## cadmium osmium bromide (CdOsBr₆) (#12)
r2SCAN+rVV10 results
mean electron effective mass: 5.60 electron masses

## C₁₉H₁₆N₄S (#2)
r2SCAN+rVV10 results
hole mass (at 28° from [111]): 4.1 m_e
hole mass (at 20° from c): 12 m_e
hole mass (at 19° from [1−1−1]): 20 m_e

## Sr2IrNbO6 (C2/m)
GW (G₀W₀@r2SCAN) results
calculated least direct gap: 2.71 eV
quasiparticle weight at valence top: 0.74
quasiparticle weight at conduction bottom: 0.76
calculated band gap with spin-orbit coupling: 2.55 eV
calculated least direct gap with spin-orbit coupling: 2.61 eV

## ScV2Pd9 (P4/mmm)
DFT-r2SCAN results
density: 10.2 g/cm³